* Ca2YO3 in Immm, orthorhombic: r2SCAN bulk modulus B_0 132 GPa
* LaYO2(O2) in Cm, monoclinic: r²SCAN, of the electrons alone, at long wavelengths n_max − n_min 0.107, refr. index 2.009
* HfZr2O(010) surface in Pnna, orthorhombic: r²SCAN+rVV10 workfunction 4.2 eV
* TlLaP2S6 in P21/c, monoclinic: r²SCAN+U ΔSCF, scaled to measurement estimated E_abs (Ce³⁺, lowest 4f→5d) 3.28 eV
* Co4GaGe3 in R3: r2SCAN mean atomic volume 12 Å³ per atom
* GdScO2 in R-3m, rhombohedral, Li_{i} center: r2SCAN binding energy (BE) of one additional Li atom -0.77 eV, insertion voltage for a single Li atom -0.77 V, effective volume of one added lithium atom 4.7 Å³, change in total magnetic moment of the cell on adding one Li atom 1 μB
* Na2Fe2Ge2N in C2/m, monoclinic: r2SCAN density ρ 4.56 g/cm^3, ΔE vs. competing phases 94 meV atom⁻¹, cohesive energy per atom 3.53 eV/atom, electronic density of states at the Fermi level N(E_F) 0.19 per eV per atom
* Zr3GaN(011) surface in Cmcm, orthorhombic: r2SCAN workfunction 3.6 eV
* AgAl3As2Te2 in P-4m2, tetragonal, V_{Ag}[0] center, Ag-rich chemical potentials: r²SCAN+rVV10 ΔE_f 0.0 eV
* Ca2SiS4 in Pnma: r²SCAN+rVV10 magnetization M 0.0 μB/atom
* KNd2AgS4 in Cmcm, orthorhombic: r²SCAN+rVV10, without spin-orbit coupling, averaged at 300 K, over all directions mean hole effective mass m_h* 0.84 m₀
* CuHg2AlS4 in I-4, tetragonal, gap: HSE06, wavelength: 589, thickness: 500: r²SCAN with independent particles and HSE06's gap, where absorption reaches 1 per μm photon energy at α = 1 × 10⁴ cm⁻¹ 1.36 eV